Simulation summary

At the MACE-MPA-0 (machine-learned potential) level, Hf3ScTi4Sb4 (space group #107) shows an energy of formation of -0.57 eV per atom.